Calculated properties

TiSnS4 [P-3m1, no. 164] / r²SCAN+rVV10 (remark: without LO-TO splitting) / highest optical phonon frequency at Γ: 379 1/cm
PbSrGe2O6 [P4/mmm] / r²SCAN / GH: 128.2 GPa / aggregate Young's modulus Y (VRH): 314.8 GPa / c11: 316.3 GPa / c12: 131.1 GPa / c13: 131.7 GPa
LuCo2B [P6_222, no. 180] / GGA-PBE / formation energy from the elements: -0.38 eV/atom
LiC [P-6m2, no. 187] / GGA-PBEsol / average DOS within approximately ±0.2 eV of the Fermi level: 0.334 states/eV per atom / energy per atom referenced to the Immm structure: 1520 meV atom⁻¹
HAsTe3 [R-3, no. 148], pressure: 0.5 GPa / PBE+D4 / average DOS within approximately ±0.2 eV of the Fermi level: 0.456 states/eV per atom
Li2RhGa [F-43m] / PET-MAD-S 1.6 (machine-learned potential) / formation energy from the elements: -0.51 eV/atom
Sn2GeSi4 [R3m, no. 160], biaxially strained by +0.5% in the (0001) plane / GGA-PBE / cell parameter a: 4.123 Å / c: 71.59 Å / volumetric mass density: 3.994 g/cm3 / ⟨dNN⟩: 2.479 Å / shortest Sn–neighbor distance in the first coordination shell: 2.565 Å / d_max from Sn to its first coordination shell: 2.758 Å
ordered In0.5Ga0.5As [P3m1, no. 156] / BLYP+D3 / volume per atom: 27.1 Å^3/atom